DD-PBE0 on HSE06 geometries predicts that a molybdenum substitutional on aluminum (Mo_Al) in corundum (aluminum oxide) (charge 0, spin 3/2, about C3 symmetry, nucleus: Al with 6 O at 1.84 to 1.98 Å, 3.53 Å from the atom with the most spin, mean of 3 alike) has an aluminum-27 nuclear quadrupole coupling eQV_zz/h of 2.28 MHz and a spin density integrated over the atom's Voronoi cell of 0.003 electrons. r²SCAN on HSE06 geometries gives a magnesium–carbon defect pair (Mg_Al–C_N) in w-aluminum nitride (charge 0, spin 1, about Cs symmetry, nucleus: Al with 3 N at 1.86 to 1.90 Å and 1 C at 1.95 Å, 1.95 Å from the atom with the most spin) (remark: the ground state is unsure) an aluminum-27 nuclear quadrupole coupling eQV_zz/h of 3.94 MHz and a spin density integrated over the atom's Voronoi cell of 0.002 electrons.